DFT results

compound & space group & case & method & remark & static dielectric constant & measured \\
\hline
YGaAl2N4 & Pmm2 & +3.6% uniaxial strain along [010] & r2SCAN+D3(BJ)-ATM & - & 11 & - \\
rhombohedral BaPdO$_{3}$ & #148 & - & DFT-PBEsol & doubtful & 17 & - \\
ordered Rb$_{0.5}$K$_{1.5}$Po & P$\bar{4}$m2, #115 & - & DFT-PBEsol & - & 6 & - \\
rhombohedral Mg$_{2}$LaNbO$_{6}$ & #146 & - & DFT-PBEsol & - & 20 & - \\
orthorhombic Ca$_{4}$SSe$_{3}$ & #65 & - & DFT-PBEsol & - & 12 & - \\
Al$_2$GaInP$_3$Sb & Cm, no. 8 & - & DFT-PBEsol & doubtful & 13 & - \\
Ba2Ag2SeTeH2 & P4mm & - & DFT-PBEsol & - & 16 & - \\
monoclinic BeMgCd$_{2}$TeSe$_{3}$ & #8 & - & DFT-PBEsol & doubtful & 10 & - \\
orthorhombic LaInO$_{3}$ & #62 & ε = -2.25% along [100], all other strain components zero & DFT (r2SCAN) & - & 24 & unstrained LaInO3 (perovskite, Pnma): static permittivity = 39 \\
CuScS2 & I-42d & - & DFT (r2SCAN) & - & 10 & - \\
Rh4Sb3AsSe4 & R3 & - & DFT-PBEsol & doubtful & 29 & - \\
ilmenite-type LiNbO$_{3}$ & - & under biaxial strain of +0.5% in the (0001) plane & DFT (r2SCAN) & - & 22 & unstrained LiNbO3 (R3c): static permittivity = 28 (single crystal, along polar axis) \\